compound  space group  case  method  theoretical electronic band gap [eV]
Nb$_2$Cr$_3$Mo  R$\bar{3}$m  biaxial ε$_∥$ = +1%, (0001) plane  r2SCAN  0.00